First-principles data

CaPtBi₂ in P6̄m2 / PET-OMat-S (machine-learned potential) / volume: 29.4 A^3/atom
KAuF₆ in R3̄ / RS-DDH / calculated smallest valence-to-conduction band gap at the same k-point: 6.568 eV